Calculated properties

1. purple plague (space group Fm3̄m, cubic), Ir dissolved, rich limits from the elemental reference phases or the onset of spontaneous vacancy formation, neglecting secondary compound phases: optB86b-vdW on r2SCAN geometries (remark: the same calculation in r2SCAN missed its lab check) activation energy for Al-vacancy-mediated diffusion at equilibrium under Au-rich conditions, referenced to the most stable site 3.63 eV, equilibrium activation energy for diffusion by the Al vacancy mechanism, relative to its most stable site (Al-rich limit) 6.27 eV
2. NbAl3 (space group I4/mmm), dissolved Ta, rich limits set by the pure elements or spontaneous vacancies, ignoring other compounds: RPBE on r2SCAN geometries (remark: the same calculation in r2SCAN missed its lab check; this route is in doubt) activation energy for Al-vacancy-mediated diffusion at equilibrium under Nb-rich conditions, referenced to the most stable site 2.65 eV, equilibrium activation energy for diffusion by the Al vacancy mechanism, relative to its most stable site (Al-rich limit) 5.43 eV
3. TiAl3 (space group I4/mmm), dissolved Nb, rich limits set by the pure elements or spontaneous vacancies, ignoring other compounds: PBEsol on r2SCAN geometries (remark: the same calculation in r2SCAN missed its lab check; this route is in doubt) activation energy for Al-vacancy-mediated diffusion at equilibrium under Ti-rich conditions, referenced to the most stable site 3.17 eV, equilibrium activation energy for diffusion by the Al vacancy mechanism, relative to its most stable site (Al-rich limit) 5.87 eV